We ran r²SCAN on Ti2IrBe in Fm-3m and found that its theoretical density is 8.72 g/cm^3, its decomposition energy (negative if stable) is 177 meV per atom and its density of states at the Fermi energy is 0.79 per eV per atom.

We ran r²SCAN on Mg<sub>12</sub>GeAs<sub>3</sub>N<sub>4</sub> in Im-3m, #229 and found that its theoretical density is 3.58 g/cm^3, its decomposition energy (negative if stable) is 39 meV per atom, its cohesive energy is 3.39 eV/atom and its density of states at the Fermi energy is 0.31 per eV per atom.

When Pt2GaGe in P21/c is calculated with r²SCAN, the theoretical density is 13.72 g/cm^3, the decomposition energy (negative if stable) is -23 meV per atom, the cohesive energy is 5.14 eV/atom and the density of states at the Fermi energy is 0.22 per eV per atom.

When Ga<sub>2</sub>NH<sub>2</sub>F<sub>5</sub> in C2, #5 is calculated with r²SCAN, the theoretical density is 4.23 g/cm^3, the decomposition energy (negative if stable) is 16 meV per atom and the cohesive energy is 4.05 eV/atom.